DFT results

r2SCAN predicts that Ti2ZnBaN4 (Ama2, #40) has a density ρ of 4.40 g/cm^3, an energy relative to competing phases of 13 meV/atom and an atomization energy per atom of 5.29 eV/atom.